Calculated properties

FeGe2S5 [No. 20], element: Fe / r2SCAN+U+V / average linear-response Hubbard U (r2SCAN): 6.31 eV / mean linear-response V (metal–ligand, r2SCAN): 0.55 eV
Li3Fe5S8 [P-4], element: Fe / r2SCAN+U+V / average linear-response Hubbard U (r2SCAN): 5.42 eV / mean linear-response V (metal–ligand, r2SCAN): 0.46 eV
MnCoMgF6 [No. 102], element: Mn / r2SCAN+U+V / average linear-response Hubbard U (r2SCAN): 4.49 eV / mean linear-response V (metal–ligand, r2SCAN): 1.25 eV
VOF [No. 92], element: V / r2SCAN+U+V / average linear-response Hubbard U (r2SCAN): 6.10 eV / mean linear-response V (metal–ligand, r2SCAN): 1.39 eV
InMn2NaS4 [No. 164], element: Mn / r2SCAN+U+V / average linear-response Hubbard U (r2SCAN): 5.52 eV / mean linear-response V (metal–ligand, r2SCAN): 0.41 eV
CoICl [No. 9], element: Co / r2SCAN+U+V / average linear-response Hubbard U (r2SCAN): 4.51 eV / mean linear-response V (metal–ligand, r2SCAN): -0.24 eV
CrAgSe2 [No. 160], element: Cr / r2SCAN+U+V / average linear-response Hubbard U (r2SCAN): 5.93 eV / mean linear-response V (metal–ligand, r2SCAN): 0.45 eV